First-principles data

compound	symmetry	case	method	calculated direct gap E_g,dir [eV]
GaInPAs	Pmm2	at 2 GPa	DFT (PBEsol)	0.410